{"compound": "interstitial N in the Pt(111) subsurface", "system": "N in its lowest-energy position at depths up to 2.15 Å, 2.1 atoms nm⁻²", "method": "rev-vdW-DF2", "maximum host-atom displacement Δr_max [angstrom]": 0.34, "elastic strain energy stored in the host lattice [eV]": 1.02}
{"compound": "subsurface interstitial B in stepped Mo(321)", "system": "B in its lowest-energy position at depths up to 2.15 Å, 1.8 atoms nm⁻²", "method": "rev-vdW-DF2", "maximum host-atom displacement Δr_max [angstrom]": 0.75, "elastic strain energy stored in the host lattice [eV]": 1.57}
{"compound": "the transition state for diffusion of P into the Ir(111) surface", "system": "1.7 P atoms/nm², between its most stable site on the surface and that 2.15 to 4.3 Å deep", "method": "rev-vdW-DF2", "remark": "the saddle leads to a state with a displaced host atom", "maximum host-atom displacement Δr_max [angstrom]": 4.64, "elastic strain energy stored in the host lattice [eV]": 6.96}
{"compound": "subsurface N interstitial at the Si-terminated (112) surface of tetragonal MoSi2", "system": "N coverage 4.8 atoms/nm² (4 per cell), most weakly bound atom at its most stable site 2.15–4.3 Å below the surface, the rest staying adsorbed", "method": "rev-vdW-DF2", "maximum host displacement Δr_max due to all N atoms in the cell [angstrom]": 0.37, "host deformation energy E_def (per cell, all N atoms combined) [eV]": 2.09}
{"compound": "P* on Ni/Si-terminated NiSi(111)", "system": "axes b < a < c, 1.3 P atoms/nm², most stable site", "method": "rev-vdW-DF2", "maximum host-atom displacement Δr_max [angstrom]": 0.19, "elastic strain energy stored in the host lattice [eV]": 0.18}
{"compound": "the transition state for diffusion of N into the ferromagnetic Co(0001) surface", "system": "2.1 N atoms/nm², between its most stable site up to 2.15 Å deep and that 2.15 to 4.3 Å deep", "method": "rev-vdW-DF2", "maximum host-atom displacement Δr_max [angstrom]": 0.28, "elastic strain energy stored in the host lattice [eV]": 1.32}
{"compound": "interstitial H in the subsurface of Al-terminated RuAl(100)", "system": "H in its lowest-energy position at depths up to 2.15 Å, 1.4 atoms nm⁻²", "method": "rev-vdW-DF2", "remark": "has an imaginary mode, so a lower structure may lie near", "maximum host-atom displacement Δr_max [angstrom]": 0.25, "elastic strain energy stored in the host lattice [eV]": 0.24}
{"compound": "saddle point for O migration into the Al/Sc-terminated (111) surface of Al3Sc", "system": "the most weakly bound atom of an adsorbed layer of 4.6 O atoms/nm² (4 per cell), with the others left on the surface, between its most stable site up to 2.15 Å deep and that 2.15 to 4.3 Å deep", "method": "rev-vdW-DF2", "maximum host displacement Δr_max due to all O atoms in the cell [angstrom]": 0.30, "host deformation energy E_def (per cell, all O atoms combined) [eV]": 0.85}
{"compound": "transition state for diffusion of O into the Ni-terminated δ-Ni2Si(100) surface", "system": "axes b < a < c, the most weakly bound atom of an adsorbed layer of 5.7 O atoms/nm² (3 per cell), with the others left on the surface, between its most stable site up to 2.15 Å deep and that 2.15 to 4.3 Å deep", "method": "rev-vdW-DF2", "remark": "a whole plane shifted sideways, so it may depend on the slab's size", "maximum host displacement Δr_max due to all O atoms in the cell [angstrom]": 1.04, "host deformation energy E_def (per cell, all O atoms combined) [eV]": 3.24}
{"compound": "hydrogen atom adsorbed on the (110) surface of rhodium", "system": "1.6 H/nm², most stable site", "method": "rev-vdW-DF2", "maximum host-atom displacement Δr_max [angstrom]": 0.06, "elastic strain energy stored in the host lattice [eV]": 0.04}
{"compound": "transition state for H penetration into the Ru(10-10) surface", "system": "H at 1.4 at./nm², between its strongest binding sites 0 to 2.15 Å and 2.15 to 4.3 Å under the surface", "method": "rev-vdW-DF2", "maximum host-atom displacement Δr_max [angstrom]": 0.15, "elastic strain energy stored in the host lattice [eV]": 0.38}
{"compound": "transition state for diffusion of F into the Si-terminated C54-TiSi2(111) surface", "system": "axes a < b < c, 1.5 F atoms/nm², between its most stable site up to 2.15 Å deep and that 2.15 to 4.3 Å deep", "method": "rev-vdW-DF2", "remark": "the clean surface is partly reconstructed", "maximum host-atom displacement Δr_max [angstrom]": 0.68, "elastic strain energy stored in the host lattice [eV]": 2.11}